DFT results

amorphous SiO<sub>2</sub> surface with an OH density of 4.1 nm⁻², trimethoxy(phenyl)silane adsorbed, surface cell area 1.45 nm²
functional: HSE06-D3(BJ)//r²SCAN+rVV10
remark: not checked against measurements; one patch of a glass that a learned potential made; the slab has a lower form
adsorption energy for molecular (undissociated) adsorption, negative if favourable: -1.63 eV